DFT results

r2SCAN on HSE06 geometries run on C in Fd-3m, Cd on C's site, charge +1, spin 3/2, about Td symmetry, nucleus: C with 4 C at 1.52 to 1.55 Å, 2.27 Å from the atom with the most spin, mean of 12 alike (remark: in a test radical the isotropic part was over 25% off the all-electron value) finished: isotropic HFCC for ¹³C = 11.2 MHz, dipolar ¹³C hyperfine coupling constant T (A∥ = a_iso + 2T) = 1.85 MHz